First-principles data

## polar orthorhombic HfO$_{2}$ doped with 3.12% Mg (cation-site basis) with both compensating (1.56%) and uncompensated (3.12%) vacancies on the O sites, no applied stress, random alloy modelled by one Hf$_{31}$MgO$_{61}$ SQS, single-domain, axis convention: 1 the longest axis, 3 parallel to P on the fluorite-referenced branch
r²SCAN+rVV10 results
remark: not checked against measurements
piezoelectric constant d33: -2.7 pm/V
piezoelectric constant d31: -2.2 pm/V
piezoelectric constant d32: -1.7 pm/V
piezoelectric constant d15: -2.5 pm/V
piezoelectric constant d24: 6.6 pm/V
piezoelectric constant d33,f of a clamped film (along c): -3.90 pm/V

## interstitial F near the interface of amorphous Al2O3 on amorphous InGaZnO4, 0.2 Å into the amorphous Al2O3 from interface 1, bonded to 2 Al at charge +1, bonded to 3 Al at charge -1
hybrid DFT (HSE06) results
remark: one site in one model; includes a wider rearrangement of the stack; involves a charge at which the stack's own anions bond to each other; the defect moves or rebonds away from this site; this method missed its lab check; includes rebonding
mass-weighted displacement ΔQ between the charge states (+1/-1): 23.6 amu^½ Å